Compound, Space group, Case, Functional, Remark, Result
yttrium disilicide (YSi2), "P6/mmm, #191", crystal structure from r2SCAN, r2SCAN+SOC, the lattice has imaginary phonons at 295 K in one or more functionals, "product ρλ of resistivity and mean free path (constant mean free path, along a) 6.73 ×10⁻¹⁶ Ω m²; product ρλ of resistivity and mean free path (constant mean free path, along c) 12.9 ×10⁻¹⁶ Ω m²; product ρλ of resistivity and mean free path (constant mean free path, from the conductivity's mean over directions) 8.00 ×10⁻¹⁶ Ω m²"
ZnIr2B2, "I4/mmm, #139", crystal structure from r2SCAN, LAK, -, "product ρλ of resistivity and mean free path (constant mean free path, along a) 28.6 ×10⁻¹⁶ Ω m²; product ρλ of resistivity and mean free path (constant mean free path, along c) 152 ×10⁻¹⁶ Ω m²; product ρλ of resistivity and mean free path (constant mean free path, from the conductivity's mean over directions) 39.3 ×10⁻¹⁶ Ω m²"
MgZn2-type Re2Lu, -, crystal structure from r2SCAN, r2SCAN+SOC, -, "product ρλ of resistivity and mean free path (constant mean free path, along a) 15.3 ×10⁻¹⁶ Ω m²; product ρλ of resistivity and mean free path (constant mean free path, along c) 13.5 ×10⁻¹⁶ Ω m²; product ρλ of resistivity and mean free path (constant mean free path, from the conductivity's mean over directions) 14.6 ×10⁻¹⁶ Ω m²"
Hf2Pd2In, P4/mbm, r2SCAN structure, r2SCAN+SOC, -, "product ρλ of resistivity and mean free path (constant mean free path, along a) 35.1 ×10⁻¹⁶ Ω m²; product ρλ of resistivity and mean free path (constant mean free path, along c) 8.18 ×10⁻¹⁶ Ω m²; product ρλ of resistivity and mean free path (constant mean free path, from the conductivity's mean over directions) 16.7 ×10⁻¹⁶ Ω m²"
Pd3Ca2Ge, "R-3m, #166", crystal structure from r2SCAN, r²SCAN, -, "product ρλ of resistivity and mean free path (constant mean free path, along a) 27.3 ×10⁻¹⁶ Ω m²; product ρλ of resistivity and mean free path (constant mean free path, along c) 13.8 ×10⁻¹⁶ Ω m²; product ρλ of resistivity and mean free path (constant mean free path, from the conductivity's mean over directions) 20.6 ×10⁻¹⁶ Ω m²"
OsMo2B2, "Pnnm, #58", "r2SCAN-relaxed structure, c < a < b", r²SCAN, -, "product ρλ of resistivity and mean free path (constant mean free path, along a) 17.6 ×10⁻¹⁶ Ω m²; product ρλ of resistivity and mean free path (constant mean free path, along b) 12.5 ×10⁻¹⁶ Ω m²; product ρλ of resistivity and mean free path (constant mean free path, along c) 9.55 ×10⁻¹⁶ Ω m²; product ρλ of resistivity and mean free path (constant mean free path, from the conductivity's mean over directions) 12.4 ×10⁻¹⁶ Ω m²"
Cu5Sn2Te7, C2, "r2SCAN structure, axes b < c < a", r2SCAN+SOC, "without dispersion, so weakly bound layers or chains may lie too far apart", "product ρλ of resistivity and mean free path (constant mean free path, from the conductivity's mean over directions) 50.0 ×10⁻¹⁶ Ω m²"
Pt2Ca5, "C2/c, #15", "r2SCAN-relaxed structure, b < c < a", LAK, -, "product ρλ of resistivity and mean free path (constant mean free path, from the conductivity's mean over directions) 27.9 ×10⁻¹⁶ Ω m²"
SnNi2Zr2, "P42/mnm, #136", crystal structure from r2SCAN, LAK, -, "product ρλ of resistivity and mean free path (constant mean free path, along a) 32.1 ×10⁻¹⁶ Ω m²; product ρλ of resistivity and mean free path (constant mean free path, along c) 19.0 ×10⁻¹⁶ Ω m²; product ρλ of resistivity and mean free path (constant mean free path, from the conductivity's mean over directions) 26.1 ×10⁻¹⁶ Ω m²"
η-AuSn4, Ccce, "r2SCAN structure, axes c < a < b", HSE, -, "product ρλ of resistivity and mean free path (constant mean free path, along a) 12.8 ×10⁻¹⁶ Ω m²; product ρλ of resistivity and mean free path (constant mean free path, along b) 14.9 ×10⁻¹⁶ Ω m²; product ρλ of resistivity and mean free path (constant mean free path, along c) 15.3 ×10⁻¹⁶ Ω m²; product ρλ of resistivity and mean free path (constant mean free path, from the conductivity's mean over directions) 14.2 ×10⁻¹⁶ Ω m²"
Sn2CuBa, "Cmcm, #63", "r2SCAN-relaxed structure, c < a < b", r²SCAN, -, "product ρλ of resistivity and mean free path (constant mean free path, along a) 16.3 ×10⁻¹⁶ Ω m²; product ρλ of resistivity and mean free path (constant mean free path, along b) 42.6 ×10⁻¹⁶ Ω m²; product ρλ of resistivity and mean free path (constant mean free path, along c) 15.0 ×10⁻¹⁶ Ω m²; product ρλ of resistivity and mean free path (constant mean free path, from the conductivity's mean over directions) 19.8 ×10⁻¹⁶ Ω m²"
V2B3, "Cmcm, #63", -, LAK, not checked against measurements, "product ρλ of resistivity and mean free path (constant mean free path, along a) 10.3 ×10⁻¹⁶ Ω m²; product ρλ of resistivity and mean free path (constant mean free path, along b) 12.9 ×10⁻¹⁶ Ω m²; product ρλ of resistivity and mean free path (constant mean free path, along c) 8.14 ×10⁻¹⁶ Ω m²; product ρλ of resistivity and mean free path (constant mean free path, averaged over directions) 10.1 ×10⁻¹⁶ Ω m²"